formula & symmetry & system & functional & remark & result \\
\hline
In$_{2}$Al$_{5}$As$_{4}$Bi$_{3}$ & No. 160 & - & SCAN+rVV10 & doubtful: it includes the strain energy of another functional's geometry & ΔH$_{f}$ -0.2 eV per atom \\
Cu$_{2}$PtNi & No. 47 & lattice parameters set to Ru$_{2}$PtNi values & r²SCAN & - & density of states N(E) averaged over approximately E$_{F}$ ± 0.2 eV 0.724 states/eV per atom; average band velocity magnitude at E$_{F}$ 3.899 10⁵ m/s; electron spin polarization in an energy window around E$_{F}$ -46.60 %; largest local magnetic moment (spin contribution) 0.832 μ_B \\
Mo3TiC2Sn2 & P3m1 & - & r²SCAN & - & ΔH$_{f}$ -0.2 eV per atom \\
CsRbNaAlH$_{6}$ & No. 216 & -0.5% isotropic strain within the (001) plane & r²SCAN & - & volume per atom 15 A^3/atom \\